First-principles data

β-Si3N4 (P63/m), B on Si's site next to C on N's site, on the N site with 3 Si neighbours at a mean 1.73 Å, net spin 0 μB at charge +2 and 1 μB at charge +1
functional: HISS + one-dimensional multiphonon theory with HSE06 coupling
remark: depends on where the coupling is taken; such values missed their lab check badly, and real capture can be far faster
hole capture cross section by direct multiphonon emission at 300 K for the defect in charge state +1: 7.5e-22 cm²